Computed values

## LaFe₃Ge₂ (lanthanum iron germanide) in P6₃/mmc, no. 194
r2SCAN results
total magnetic moment per atom: 1.17 μB per atom

## LaMg₃Pd₂ intermetallic in P6/mmm, no. 191
r2SCAN results
total magnetic moment per atom: 0.08 μB per atom

## Sc2BiTe in R3m
r²SCAN+rVV10 results
total magnetic moment per atom: 0.16 μB per atom

## K2MoO2(PO4) in Fmm2
r²SCAN+U results
total magnetic moment per atom: 0.00 μB per atom

## Ca2FeRhO6 in P-1
r²SCAN+U results
total magnetic moment per atom: 0.20 μB per atom

## RbCrReO₆ (rubidium chromium rhenium oxide) in C2, no. 5
r²SCAN+U results
total magnetic moment per atom: 0.22 μB per atom

## Cs2AgPuBr6 in Fm-3m
r²SCAN+rVV10 results
total magnetic moment per atom: 0.00 μB per atom

## Zr₂Cu₃ intermetallic in P4/nmm, no. 129
r2SCAN results
total magnetic moment per atom: 0.00 μB per atom

## V₂Pd₅Au intermetallic in Pbam, no. 55
r2SCAN results
total magnetic moment per atom: 0.00 μB per atom

## LaEuIr₂B₂N₂ in P4mm, no. 99
r2SCAN results
total magnetic moment per atom: 0.84 μB per atom

## Ba₃Cu₃Sc₄O₁₂ (barium copper scandium oxide) in I4/mcm, no. 140
r2SCAN results
total magnetic moment per atom: 0.14 μB per atom

## Na2CaNpCl8 in P2/m
r²SCAN+U results
total magnetic moment per atom: 0.25 μB per atom

## ordered Ta₀.₅Nb₀.₅Te₂ in P-6m2, no. 187
r²SCAN+rVV10 results
total magnetic moment per atom: 0.28 μB per atom

## Rb₂Ag₂PaTe₄ (rubidium silver protactinium telluride) in C2/m, no. 12
r²SCAN+rVV10 results
total magnetic moment per atom: 0.00 μB per atom

## C₂₀H₂₄CuN₂O₄ in P-1, no. 2
r²SCAN+rVV10 results
total magnetic moment per atom: 0.02 μB per atom

## RbCoMnSe₃ (rubidium cobalt manganese selenide) in P2₁/m, no. 11
r2SCAN results
total magnetic moment per atom: 0.00 μB per atom